With PET-OMat-S (machine-learned potential), we obtain for HfRhIn5 [No. 123] a V/N of 22.2 Å^3/atom.